Simulation summary

* SrLaZnTl (space group P-1): r²SCAN shear elastic modulus 18 GPa, E-modulus 44 GPa
* BeCo2O4 (space group Imma): r²SCAN shear elastic modulus 142 GPa, E-modulus 355 GPa
* GaZr4N3 (space group P63/mmc): r²SCAN shear elastic modulus 120 GPa, E-modulus 298 GPa
* Sr2Ru2O7 (space group Cmc21): r²SCAN shear elastic modulus 55 GPa, E-modulus 141 GPa
* In3Al2BiSb4 (space group R3m): r²SCAN+rVV10 shear elastic modulus 25 GPa, E-modulus 63 GPa
* NOF3 (space group P63mc): r²SCAN+rVV10 shear elastic modulus 3 GPa, E-modulus 7 GPa
* Ta3Ru (space group P4/mmm): r²SCAN shear elastic modulus 103 GPa, E-modulus 271 GPa
* ScTiTaMoC4 (space group P63mc): r²SCAN shear elastic modulus 191 GPa, E-modulus 465 GPa
* Ca6PdSi2 (space group P-62m): r²SCAN+rVV10 shear elastic modulus 12 GPa, E-modulus 32 GPa
* spinel CuCr2Te4: r²SCAN shear elastic modulus 23 GPa, E-modulus 61 GPa
* GaAlB2O6 (space group C2/c): r²SCAN shear elastic modulus 165 GPa, E-modulus 407 GPa
* HfIr2B2 (space group Cc): r²SCAN shear elastic modulus 137 GPa, E-modulus 352 GPa
* CaCo2O4 (space group P2/m): r²SCAN+rVV10 shear elastic modulus 98 GPa, E-modulus 247 GPa
* TiBeSi (space group Pnma): r²SCAN shear elastic modulus 123 GPa, E-modulus 287 GPa
* MgHfGa2 (space group P4/mmm): PBEsol shear elastic modulus 61 GPa, E-modulus 151 GPa
* PdBi2 (space group I4/mmm): r²SCAN shear elastic modulus 13 GPa, E-modulus 37 GPa